Task: estimate the PBEsol result for the ZrO2(010) surface (#12) (16.3 Å thick film).
Answer: electron affinity 2.75 eV
In the lab, ZrO2 (phase not stated) shows an electron affinity of 2.5 eV.

Task: estimate the r²SCAN result for the Ag5Cu(11-20) surface (#164) (8.5 Å thick film) (remark: doubtful).
Answer: work function 4.17 eV

Task: estimate the HSE06 result for the MnNiSn(110) surface (#216) (8.2 Å thick film).
Answer: density of states within about 0.2 eV of the Fermi level 0.390 states/eV per atom and largest spin moment on one atom 4.351 μB

Task: estimate the DD-r2SCANH result for K2YBiS4 (#10).
Answer: computed widest gap near the Fermi level 3.417 eV and computed gap between filled and empty levels 3.417 eV

Q: What does PBEsol give for a thin (101)-oriented layer of Ag2In (~8 Å thick ({610} of the parent cubic lattice), outermost In replaced by Bi)?
A: The density of states within about 0.2 eV of the Fermi level is 0.368 states/eV per atom.

Q: What does TM give for Al incorporated on the Sn sublattice (next to 6 Ag and 6 Sn) in Au2Ag7Sn3 (#38) (sublattice concentration 1/9)?
A: The density of states within about 0.4 eV of the Fermi level is 0.307 states/eV per atom.

Task: estimate the SOGGA result for a (010) film of Ba3Cu2O5 (about 8 Å thick (on the ordered crystal's own axes)).
Answer: density of states within about 0.2 eV of the Fermi level 0.704 states/eV per atom

Q: What does HSE06+D3 give for GaCl (#12)?
A: The electron effective mass is 0.57 m_e.